DFT results

* clean β-Ga2O3(010) surface, etch step *OH + *OH → *O + H2O(g) (H2O forming from OH and a neighbouring OH; once the site has reacted with 2 HCl), periodic slab with a lateral area of 1.37 nm²: rev-vdW-DF2//r2SCAN+rVV10 (remark: not checked against measurements; includes a rearrangement after desorption; the surface is metastable, as it has a lower form) desorption energy of the gas-phase product 1.29 eV